Q: What does r2SCAN+rVV10 give for interstitial Mo in Ge4Se3S (space group P-1) (an ordered alloy)?
A: The dNN(Mo–S) at q = +3 is 2.41 Å and the dNN(Mo–Ge) at q = -2 is 2.46 Å.